Simulation summary

compound  case  theory  remark  result
pristine Si(100) in the p(2×2) asymmetric-dimer structure  one impact of a neutral 15 eV Ar atom, 0° off-normal, 0 K slab, initial line of flight 1.79 Å from Si in the top layer and 0.84 Å from Si at z = 1.4 Å, depth z positive into the slab from the outermost host atom  r2SCAN molecular dynamics  one trajectory, not a mean  slab kinetic energy at 1.3 fs 0.00 eV; slab kinetic energy at 8.9 fs 0.00 eV; slab kinetic energy at 16.6 fs 0.01 eV; slab kinetic energy at 24.5 fs 0.12 eV; slab kinetic energy at 33 fs 0.60 eV; slab kinetic energy at 42.6 fs 1.78 eV
pristine platinum (111) surface  one impact of a neutral 4 eV Xe atom, incidence angle 45° from the surface normal, impact parameters 1.34 and 1.03 Å to two top-layer Pt atoms, slab at 0 K, depth measured from the topmost host atom, positive inward  r2SCAN molecular dynamics  one trajectory, not a mean  slab kinetic energy at 436.1 fs 0.80 eV; slab kinetic energy at 478.1 fs 0.48 eV
pristine tungsten (100) surface  one impact of a neutral 8 eV He atom, perpendicular impact on a slab at 0 K, lateral offsets of 1.87 and 1.94 Å from two uppermost W atoms, depth positive below the highest host atom and negative above  r2SCAN molecular dynamics  one trajectory, not a mean  slab kinetic energy at 88.5 fs 0.21 eV
clean monoclinic HfO2(-111) surface  one impact of a neutral 25 eV Ar atom, incident along the normal, aimed at a point 0.1 Å from the highest atom, which is O, on a line that passes 0.10 Å from O at the top and 1.82 Å from Hf 0.9 Å below the top, slab at 0 K, depths below the host's highest atom, negative above it  r2SCAN molecular dynamics  one trajectory, not a mean  slab kinetic energy at 77.5 fs 9.43 eV; slab kinetic energy at 117.6 fs 8.91 eV; slab kinetic energy at 158.2 fs 9.23 eV; slab kinetic energy at 197.2 fs 8.06 eV; slab kinetic energy at 236.2 fs 10.67 eV; slab kinetic energy at 278.2 fs 7.43 eV